First-principles data

Calculations on an O atom (bonded to 2 Ga and 1 Zn; 3.02 Å from the defect) at an O vacancy holding two H (charge 0; as two H on metals; the missing O was bonded to 2 Ga and 1 Zn; nearest metals Ga at 1.7 Å, Ga at 1.9 Å, Zn at 3.4 Å, In at 3.9 Å and Ga at 4.1 Å) in reduced-density amorphous InGaZnO$_{4}$ (ρ = 5.24 g cm⁻³) with LAK on r2SCAN geometries (remark: such values missed their lab check; a learned potential made the glass) yield a C_Q(¹⁷O) of 4.64 MHz.